Simulation summary

With TASK, we obtain for an N vacancy near the Si$_3$N$_4$-on-Si(001) interface after F addition to the defect (2.1 Å into the amorphous Si3N4 from interface 1) (remark: one site in one model; one charge is only metastable; includes a wider rearrangement of the stack; the defect moves or rebonds away from this site; the same calculation in HSE06 missed its lab check) a transition level above valence band of Si (0/-1) of 2.24 eV and a transition level above valence band of Si (0/-2) of 2.26 eV. With HSE06, we obtain for a Si vacancy near the interface of HfSiO4 on Si(001) (1.8 Å into the Si from interface 1, the upper (001) face of Si against HfSiO4, at a site bonded to 4 Si) (remark: one site in one model; a metastable level; a nearby site is lower; a lower state of another sort isn't counted; the defect moves or rebonds away from this site; includes a wider rearrangement of the stack; its rebonding leaves an atom further out short of a bond; not converged with the cell's size; this method missed its lab check) a transition level above valence band of Si (0/-1) of 0.90 eV, a transition level below conduction band of Si (0/-1) of 0.23 eV, a transition level above valence band of amorphous HfSiO4 (0/-1) of 3.67 eV and a transition level below conduction band of amorphous HfSiO4 (0/-1) of 2.23 eV.